PbLa3Sb4Se4S8 (P1) by r2SCAN+rVV10 => cell volume per atom 25.6 Å³ per atom
LiSr10Au3O15 (Cm) by r2SCAN+rVV10 => cell volume per atom 15.5 Å³ per atom
SrBe2As2 (Pnma) by r2SCAN => cell volume per atom 18.3 Å³ per atom
TiVO4(OH) (Pnma) by r2SCAN+U+rVV10 => cell volume per atom 11.7 Å³ per atom